Computed values

DFT-r2SCAN predicts that TiRh2Pt (#123) has a shear modulus of 151 GPa, a Young's modulus of 379 GPa, a Poisson ratio of 0.26, a density of 13.1 g/cm³, a hydrostatic bulk modulus of 259 GPa and a universal anisotropy index of 0.34.